RPBE ΔSCF on r²SCAN+rVV10 geometries gives an O atom (in OH; bonded to H, and to 3 W of the surface) of the adsorbed product of the step H2O → OH* + H* (H2O dissociates at a bond to H) on p(2×1)-O/W(110) (0.5 ML, threefold hollow) (θ = 0.88 nm⁻²) (remark: not checked against measurements; the product may have lower forms) a XPS chemical shift of O 1s vs. O bonded to 2 H in H2O(g) (adsorbate-free surface work function added) of -2.60 eV.
r²SCAN ΔSCF on HSE06 geometries predicts that an O atom (bonded to 4 Hf at 2.12 to 2.31 Å; 2.5 Å from the defect's centre; 5.2 Å into the monoclinic HfO2 from the interface) at an O vacancy (charge 0; 5.9 Å into the monoclinic HfO2 from the interface) in a stack of amorphous SiO2 with a monoclinic HfO2(001) overlayer (remark: atoms' shifts narrowly missed their lab check; one small model of the interface) has an O 1s BE shift vs. the same atom without the defect of 0.08 eV.
r²SCAN ΔSCF on HSE06 geometries predicts that an O atom (bonded to 3 Si at 1.74 to 1.96 Å; 4.2 Å from the defect's centre; 1.8 Å into the amorphous SiO2 from the interface) at an O vacancy (charge +2; 5.1 Å into the amorphous SiO2 from the interface) in a stack of SiO2/Si3N4 stack (remark: atoms' shifts narrowly missed their lab check; one small model of the interface) has an O 1s BE shift vs. the same atom without the defect of 2.83 eV.
HSE06 ΔSCF on r²SCAN geometries predicts that a random atom in amorphous InGaZnO4 cooled from the melt at 3 K/ps (non-defective) (remark: not checked against measurements; a learned potential made the glass) has an O 1s BE shift vs. the defect-free film's O mean (average of 64 sites) of 0.01 eV, a XPS binding-energy shift of O 1s from the oxygen average in the defect-free film (lowest value among 64 sites) of -0.84 eV, a maximum ΔE_B(O 1s) over 64 sites, referenced to the mean for O in the defect-free film of 0.99 eV, a 1σ spread of the O 1s core-level binding-energy shift over 64 sites of 0.43 eV and a ΔE_B(O 1s) averaged over the 8 sites with a first coordination shell of 2 Ga and 1 Zn, measured from the mean O value in the film without defects of 0.27 eV.
r²SCAN ΔSCF predicts that La on Zr's site next to P on Si's site in ZrSiO4 (I41/amd) (charge 0, atom: O with 1 P at 1.53 Å, 1 Zr at 2.26 Å and 1 La at 2.51 Å, 1.5 Å from the defect) (remark: such values missed their lab check) has an E_B(O 1s) − E_B(O 1s, perfect crystal) of 0.87 eV, an O 1s initial-state CLS vs. defect-free bulk of 0.60 eV and a core-hole screening component of the oxygen 1s XPS chemical shift vs. the defect-free crystal of 0.27 eV.
HSE06 ΔSCF on r²SCAN+rVV10 geometries predicts that an O atom (in CH2O2; bonded to H and C) of reacted HCOOH (inserted into a surface Si-Si bond) on Si(100)-(2×1) with two F atoms per dimer, one at each end (θ = 0.85 nm⁻²) (remark: not checked against measurements; other products may be lower) has an O 1s core-level shift (CLS) from the O with H and C as bonded neighbors in an isolated HCOOH molecule of -1.39 eV.
HSE06 ΔSCF on r²SCAN geometries predicts that an O atom (neighbours Ga at 1.84 Å (which has 5 O), Ga at 2.01 Å (6 O), In at 2.14 Å (5 O), In at 2.33 Å (5 O); 2.84 Å from the defect) at an O vacancy holding one H (charge +1; as H on metal; the missing O was bonded to 4 In; nearest metals In at 2.2 Å, In at 2.4 Å, In at 2.6 Å, In at 2.7 Å and Ga at 2.9 Å) in a-In-Ga-O (cation ratio In:Ga = 3:1) (remark: not checked against measurements; a learned potential made the glass; without the cell's charged background, about 0.2 eV higher per unit of positive charge) has an O 1s binding energy relative to the average for oxygen in the defect-free film of 0.52 eV.
PBEsol ΔSCF on HSE06 geometries predicts that an O atom (bonded to 2 Si at 1.62 Å with an angle of 124°; 3.3 Å from the defect's centre; 5.0 Å into the amorphous SiO2 from the other interface) at an O vacancy (charge 0; 5.2 Å into the amorphous SiO2 from the interface) in a stack of Si(001) with an overlayer of SiO2 (model 2) (remark: atoms' shifts narrowly missed their lab check; one small model of the interface) has an O 1s BE shift vs. the same atom without the defect of 0.05 eV, an initial-state contribution to the O 1s core-level shift relative to the same atom without the defect of 0.10 eV and a ΔE_B^final(O 1s), screening term only, vs. the same atom without the defect of -0.05 eV.